{"formula": "Ti₄CN₂", "sg": "#119", "xc": "rev-vdW-DF2", "calculated band-gap energy [eV]": 0.00}
{"formula": "ilmenite LiNbO₃", "xc": "M06-SX", "calculated band-gap energy [eV]": 6.24, "experimental value": "LiNbO3 (trigonal, R3c): band gap 4.0 eV"}
{"formula": "ordered Mg₀.₂₅Hg₀.₂₅Zn₀.₅S", "sg": "#160", "xc": "DFT-HSE06", "calculated band-gap energy [eV]": 2.01}
{"formula": "InGa₂SbAs₂", "sg": "#44", "xc": "DFT-HSE06", "calculated band-gap energy [eV]": 0.36}
{"formula": "TiSi₄C₅", "sg": "#82", "xc": "DFT-HSE06", "calculated band-gap energy [eV]": 2.71}
{"formula": "Ca₂CN₂Cl₂", "sg": "#12", "xc": "TPSSh", "calculated band-gap energy [eV]": 5.67}
{"formula": "Nb₄Co", "sg": "#87", "case": "on the lattice of Nb4Rh", "xc": "DFT-r2SCAN", "calculated band-gap energy [eV]": 0.00}
{"formula": "TiVP", "sg": "#59", "xc": "HSE03", "calculated band-gap energy [eV]": 0.00}
{"formula": "LaTaO4", "sg": "Cmc21", "case": "+2% uniaxial strain along [010], other dimensions held", "xc": "CAM-B3LYP", "calculated band-gap energy [eV]": 8.14}
{"formula": "CaMg₂Au₂", "sg": "#139", "xc": "DFT-HSE06", "calculated band-gap energy [eV]": 0.00}
{"formula": "Sr₆ZrO₈", "sg": "#225", "case": "at 6 GPa", "xc": "DD-RSH-CAM", "calculated band-gap energy [eV]": 7.01}
{"formula": "ordered AlP₀.₈As₀.₂", "sg": "#82", "xc": "DFT-PBEsol", "calculated band-gap energy [eV]": 1.41}
{"formula": "Mo₂AlSb₃", "sg": "#115", "xc": "DFT-HSE06", "calculated band-gap energy [eV]": 0.00}
{"formula": "Ta₄NbW", "sg": "#12", "xc": "optB86b-vdW", "calculated band-gap energy [eV]": 0.00}
{"formula": "Pd₇Ag", "sg": "#225", "xc": "DFT-HSE06", "calculated band-gap energy [eV]": 0.00}
{"formula": "rock-salt HfC", "sg": "Fm-3m", "case": "+1.5% uniaxial strain along [110], other dimensions held", "xc": "DFT-HSE06", "calculated band-gap energy [eV]": 0.00}
{"formula": "ordered Ga₂.₅Al₀.₅As₂Bi", "sg": "#156", "xc": "CAM-B3LYP+SOC", "remark": "doubtful: the cell isn't fully relaxed", "calculated band-gap energy [eV]": 1.15}
{"formula": "Cs₂ZrBr₅I", "sg": "#107", "xc": "DFT-HSE06", "calculated band-gap energy [eV]": 3.42}
{"formula": "Zn₂HgO₃", "sg": "#12", "xc": "DFT-r2SCAN", "calculated band-gap energy [eV]": 0.87}
{"formula": "Ga₂O₃", "sg": "#206", "xc": "DFT-HSE06", "calculated band-gap energy [eV]": 4.33, "experimental value": "Ga2O3 (C2/m): band gap 4.9 eV (bulk)"}
{"formula": "La₃P₂S", "sg": "#164", "xc": "HSE12s", "calculated band-gap energy [eV]": 0.00}
{"formula": "Cs2CaCd2Se4", "sg": "C2/m", "case": "-1% biaxial strain in the (010) plane", "xc": "DFT-HSE06", "calculated band-gap energy [eV]": 2.47}
{"formula": "TaW₅", "sg": "#2", "xc": "HISS+SOC", "calculated band-gap energy [eV]": 0.00}
{"formula": "KSeO₂F", "sg": "#11", "case": "+0.8% uniaxial strain along [100]", "xc": "MN15", "calculated band-gap energy [eV]": 7.19}